Simulation summary

r2SCAN predicts that a neutral C vacancy defect (Vac_C) (next to 2 Nb, 1 Ti and 3 W) in TiNb₂WC₂ (Pm) (24-atom supercell, referenced to the pure elements) has a defect formation energy of 2.74 eV. HSE06 gives a neutral Rh vacancy (14-fold site) in La3Rh9B2Ge (P-3m1) (30-atom cell, from the pure elements) (remark: doubtful: it includes the strain energy of another functional's geometry) a defect formation energy of 1.38 eV. r2SCAN predicts that a neutral Al-on-Ga antisite defect (Al_Ga) in ordered Zr₃Ga₀.₅Al₀.₅ (P6̄m2) (48-atom supercell, referenced to the pure elements) has a defect formation energy of 0.10 eV. PBEsol gives a neutral Ti vacancy defect (Vac_Ti) in a sheet of ordered Zr₀.₂₅Ti₀.₇₅Te₂ (36-atom supercell, referenced to the pure elements) (remark: doubtful) a defect formation energy of 3.91 eV. PBEsol predicts that a neutral native Mn interstitial (Mnᵢ) in Rb₂Mn₃Se₄ (Ibam) (36-atom supercell, referenced to the pure elements) (remark: not the ground state) has a defect formation energy of 1.02 eV. r2SCAN predicts that a neutral Te interstitial in Mg2CdHg4Te7 (Cm) (42-atom cell, from the pure elements) has a defect formation energy of 1.34 eV. PBEsol gives a neutral Si-on-Au antisite in Y2Ir3AuSi4 (C222) (40-atom cell, from the pure elements) a defect formation energy of 0.19 eV. MS1 predicts that a neutral Mo vacancy defect (Vac_Mo) (next to 2 S and 4 Se) in Mo₃ReS₆Se₂ (Pmm2) (24-atom supercell, referenced to the pure elements) (remark: doubtful: it includes the strain energy of another functional's geometry) has a defect formation energy of 5.59 eV. rev-vdW-DF2 predicts that a neutral Al vacancy in Ti3MoAl2 (P-3m1) (54-atom cell, from the pure elements) (remark: doubtful: it includes the strain energy of another functional's geometry) has a defect formation energy of 2.61 eV. HSE06 predicts that a neutral In vacancy defect (Vac_In) (site 6 of 7) in In₇As₆Sb (P1) (28-atom supercell, referenced to the pure elements) (remark: doubtful: it includes the strain energy of another functional's geometry) has a defect formation energy of 3.47 eV. MACE-MPA-0 (machine-learned potential) gives a neutral Ge vacancy (site 5 of 5) in Ge13Si (R3) (42-atom cell, Si-rich) a defect formation energy of 2.01 eV. PBEsol gives a neutral O vacancy defect (Vac_O) in Ba₂PtInO₆ (Fm3̄m) (30-atom supercell, referenced to the pure elements) a defect formation energy of 2.42 eV.